With r2SCAN meta-GGA, we obtain for tetragonal Sr$_{2}$Ni$_{3}$AgAs$_{4}$ (strontium nickel silver arsenide) in P$\bar{4}$m2, no. 115 an optical reflectivity R at 450 nm of 26 %, an optical reflectivity R at 550 nm of 35 %, an optical reflectivity R at 633 nm of 55 % and an optical reflectivity R at 650 nm of 58 %. With r2SCAN meta-GGA, we obtain for tetragonal Sc-Hf-Ir-Ga compound ScHfIrGa in P4mm, no. 99 an optical reflectivity R at 450 nm of 49 %, an optical reflectivity R at 550 nm of 50 %, an optical reflectivity R at 633 nm of 55 % and an optical reflectivity R at 650 nm of 56 %. Calculations on tetragonal Y$_{2}$Pt$_{4}$Al$_{3}$Ge (yttrium platinum aluminum germanide) in P$\bar{4}$m2, no. 115 with r2SCAN meta-GGA yield an optical reflectivity R at 450 nm of 46 %, an optical reflectivity R at 550 nm of 50 %, an optical reflectivity R at 633 nm of 58 % and an optical reflectivity R at 650 nm of 60 %. With r2SCAN meta-GGA, we obtain for rhombohedral CaRh$_{3}$Si$_{7}$ (calcium rhodium silicide) in R$\bar{3}$c, no. 167 an optical reflectivity R at 450 nm of 51 %, an optical reflectivity R at 550 nm of 44 %, an optical reflectivity R at 633 nm of 46 % and an optical reflectivity R at 650 nm of 48 %. Calculations on tetragonal Sc-Zr-Co compound Sc$_{3}$ZrCo$_{4}$ in P4/mmm, no. 123 with r2SCAN meta-GGA yield an optical reflectivity R at 450 nm of 51 %, an optical reflectivity R at 550 nm of 47 %, an optical reflectivity R at 633 nm of 45 % and an optical reflectivity R at 650 nm of 45 %. Calculations on tetragonal Zr-Pt-In compound Zr$_{2}$Pt$_{2}$In in P4$_{2}$/mnm, no. 136 with r2SCAN meta-GGA yield an optical reflectivity R at 450 nm of 52 %, an optical reflectivity R at 550 nm of 53 %, an optical reflectivity R at 633 nm of 51 % and an optical reflectivity R at 650 nm of 51 %. Calculations on Y2ScSe3 in Immm with r2SCAN meta-GGA yield an optical reflectivity R at 450 nm of 12 %, an optical reflectivity R at 550 nm of 53 %, an optical reflectivity R at 633 nm of 66 % and an optical reflectivity R at 650 nm of 68 %. Calculations on Ba2Sn3Ge in Pmm2 with r2SCAN meta-GGA yield an optical reflectivity R at 450 nm of 44 %, an optical reflectivity R at 550 nm of 43 %, an optical reflectivity R at 633 nm of 41 % and an optical reflectivity R at 650 nm of 41 %. With r2SCAN meta-GGA, we obtain for monoclinic AgPdSe$_{4}$ (silver palladium selenide) in P2/c, no. 13 an optical reflectivity R at 450 nm of 44 %, an optical reflectivity R at 550 nm of 43 %, an optical reflectivity R at 633 nm of 42 % and an optical reflectivity R at 650 nm of 42 %. Calculations on BaAg2SnGe in I4mm with r2SCAN meta-GGA yield an optical reflectivity R at 450 nm of 48 %, an optical reflectivity R at 550 nm of 43 %, an optical reflectivity R at 633 nm of 43 % and an optical reflectivity R at 650 nm of 42 %. With r2SCAN meta-GGA, we obtain for Sc4AuSnN in Cmcm an optical reflectivity R at 450 nm of 44 %, an optical reflectivity R at 550 nm of 49 %, an optical reflectivity R at 633 nm of 45 % and an optical reflectivity R at 650 nm of 46 %. With r2SCAN meta-GGA, we obtain for hexagonal Y-Ru-Ir compound Y$_{2}$Ru$_{3}$Ir in P6$_{3}$/mmc, no. 194 an optical reflectivity R at 450 nm of 59 %, an optical reflectivity R at 550 nm of 64 %, an optical reflectivity R at 633 nm of 65 % and an optical reflectivity R at 650 nm of 65 %. With r2SCAN meta-GGA, we obtain for La3RuAl3Si2 in P-62m an optical reflectivity R at 450 nm of 52 %, an optical reflectivity R at 550 nm of 52 %, an optical reflectivity R at 633 nm of 50 % and an optical reflectivity R at 650 nm of 50 %. Calculations on hexagonal Pt-Ag compound PtAg$_{3}$ in P$\bar{6}$m2, no. 187 with r2SCAN meta-GGA yield an optical reflectivity R at 450 nm of 52 %, an optical reflectivity R at 550 nm of 66 %, an optical reflectivity R at 633 nm of 74 % and an optical reflectivity R at 650 nm of 75 %. With r2SCAN meta-GGA, we obtain for MgV4Ir5 in P4/mmm an optical reflectivity R at 450 nm of 60 %, an optical reflectivity R at 550 nm of 60 %, an optical reflectivity R at 633 nm of 60 % and an optical reflectivity R at 650 nm of 60 %. Calculations on Ti4N in Pm-3m with r2SCAN meta-GGA yield an optical reflectivity R at 450 nm of 52 %, an optical reflectivity R at 550 nm of 46 %, an optical reflectivity R at 633 nm of 52 % and an optical reflectivity R at 650 nm of 52 %. With r2SCAN meta-GGA, we obtain for rhombohedral Pa$_{2}$O$_{4}$F in R$\bar{3}$m, no. 166 an optical reflectivity R at 450 nm of 14 %, an optical reflectivity R at 550 nm of 12 %, an optical reflectivity R at 633 nm of 10 % and an optical reflectivity R at 650 nm of 10 %. With r2SCAN meta-GGA, we obtain for orthorhombic Mn-Cu-Ga compound MnCu$_{4}$Ga in Cmmm, no. 65 an optical reflectivity R at 450 nm of 48 %, an optical reflectivity R at 550 nm of 52 %, an optical reflectivity R at 633 nm of 61 % and an optical reflectivity R at 650 nm of 63 %. Calculations on tetragonal Ir-In-Ga compound Ir$_{5}$InGa$_{4}$ in P4/mmm, no. 123 with r2SCAN meta-GGA yield an optical reflectivity R at 450 nm of 41 %, an optical reflectivity R at 550 nm of 47 %, an optical reflectivity R at 633 nm of 49 % and an optical reflectivity R at 650 nm of 50 %. With r2SCAN meta-GGA, we obtain for tetragonal CaRh$_{4}$As$_{2}$ (calcium rhodium arsenide) in P4$_{2}$/mnm, no. 136 an optical reflectivity R at 450 nm of 58 %, an optical reflectivity R at 550 nm of 64 %, an optical reflectivity R at 633 nm of 65 % and an optical reflectivity R at 650 nm of 64 %. Calculations on orthorhombic SrCa$_{2}$In$_{2}$Ge (strontium calcium indium germanide) in Cmcm, no. 63 with r2SCAN meta-GGA yield an optical reflectivity R at 450 nm of 48 %, an optical reflectivity R at 550 nm of 46 %, an optical reflectivity R at 633 nm of 48 % and an optical reflectivity R at 650 nm of 48 %. Calculations on Na3CeF8 in Pm-3m with r2SCAN meta-GGA yield an optical reflectivity R at 450 nm of 4 %, an optical reflectivity R at 550 nm of 3 %, an optical reflectivity R at 633 nm of 2 % and an optical reflectivity R at 650 nm of 2 %. With r2SCAN meta-GGA, we obtain for monoclinic Hf$_{2}$RhGe$_{2}$ (hafnium rhodium germanide) in C2/m, no. 12 an optical reflectivity R at 450 nm of 48 %, an optical reflectivity R at 550 nm of 53 %, an optical reflectivity R at 633 nm of 49 % and an optical reflectivity R at 650 nm of 49 %. With r2SCAN meta-GGA, we obtain for tetragonal FeNiAs (iron nickel arsenide) in P4/nmm, no. 129 an optical reflectivity R at 450 nm of 51 %, an optical reflectivity R at 550 nm of 52 %, an optical reflectivity R at 633 nm of 55 % and an optical reflectivity R at 650 nm of 54 %. With r2SCAN meta-GGA, we obtain for CaYPt4In2 in P-6m2 an optical reflectivity R at 450 nm of 48 %, an optical reflectivity R at 550 nm of 50 %, an optical reflectivity R at 633 nm of 53 % and an optical reflectivity R at 650 nm of 55 %. Calculations on Nb4AuC2S in P-6m2 with r2SCAN meta-GGA yield an optical reflectivity R at 450 nm of 49 %, an optical reflectivity R at 550 nm of 52 %, an optical reflectivity R at 633 nm of 57 % and an optical reflectivity R at 650 nm of 59 %. Calculations on tetragonal Ba-Au-In compound Ba$_{2}$AuIn$_{7}$ in P4mm, no. 99 with r2SCAN meta-GGA yield an optical reflectivity R at 450 nm of 60 %, an optical reflectivity R at 550 nm of 59 %, an optical reflectivity R at 633 nm of 59 % and an optical reflectivity R at 650 nm of 59 %. Calculations on rhombohedral KSn$_{2}$P$_{2}$ (potassium tin phosphide) in R$\bar{3}$m, no. 166 with r2SCAN+rVV10 yield an optical reflectivity R at 450 nm of 38 %, an optical reflectivity R at 550 nm of 38 %, an optical reflectivity R at 633 nm of 33 % and an optical reflectivity R at 650 nm of 33 %. Calculations on trigonal Sc-Ag-Au compound Sc$_{3}$AgAu$_{2}$ in P$\bar{3}$m1, no. 164 with r2SCAN meta-GGA yield an optical reflectivity R at 450 nm of 32 %, an optical reflectivity R at 550 nm of 29 %, an optical reflectivity R at 633 nm of 46 % and an optical reflectivity R at 650 nm of 50 %. With r2SCAN meta-GGA, we obtain for Mn5Al in Cmmm an optical reflectivity R at 450 nm of 49 %, an optical reflectivity R at 550 nm of 51 %, an optical reflectivity R at 633 nm of 54 % and an optical reflectivity R at 650 nm of 54 %. With r2SCAN meta-GGA, we obtain for trigonal Sr-In-Al compound Sr$_{2}$In$_{3}$Al in P3m1, no. 156 an optical reflectivity R at 450 nm of 61 %, an optical reflectivity R at 550 nm of 68 %, an optical reflectivity R at 633 nm of 70 % and an optical reflectivity R at 650 nm of 70 %. Calculations on tetragonal Cu-In-Al compound CuInAl in P4/nmm, no. 129 with r2SCAN meta-GGA yield an optical reflectivity R at 450 nm of 76 %, an optical reflectivity R at 550 nm of 61 %, an optical reflectivity R at 633 nm of 48 % and an optical reflectivity R at 650 nm of 47 %.